DFT results

cubic AgTe3 (Im-3m), relaxed using the r2SCAN functional
functional: r²SCAN + Boltzmann transport with a constant mean free path
remark: this method missed its lab check; without dispersion, so weakly bound layers or chains may lie too far apart; the lattice has imaginary phonons at 295 K in one or more functionals
ordinary Hall coefficient for ω_cτ ≪ 1 at 295 K (R_H < 0 for electrons): -1.32 ×10⁻¹⁰ m³/C

the gas-phase ligand exchange BBr3 + Zn(C2H5)2 → BBr2CH2CH3 + Zn(C2H5)Br
functional: r²SCAN-D4//ωB97X-D3(BJ)
remark: not checked against measurements
H(products) − H(reactants) at 298 K: -136.5 kJ mol⁻¹

SiCl* → Cl* + Si* step on silicon-terminated CoSi2(111)
functional: harmonic transition-state theory on r²SCAN+rVV10//rev-vdW-DF2
remark: the same calculation in rev-vdW-DF2 missed its lab check on barriers
log10(k_1/s⁻¹), forward step, T = 200 °C: 3.0
log10(k_1/s⁻¹), forward step, T = 300 °C: 4.7
log10(k_1/s⁻¹), forward step, T = 400 °C: 6.0
log10 of the site-normalized backward rate constant in s⁻¹ at unit coverages, 300 °C: 7.7

the aqueous equilibrium [Fe(H2O)6]³⁺ + H2PO2⁻ ⇌ [Fe(H2PO2)(H2O)5]²⁺ + H2O, ligand, in any protonation state: hypophosphite
functional: r²SCAN-D4/SMD//B3LYP-D4 with 12 explicit outer waters
remark: the same calculation in ωB97M-V/SMD missed its lab check; the method's mean absolute error on like measurements is 1.9 log units
log₁₀ K_bind (25 °C): 3.6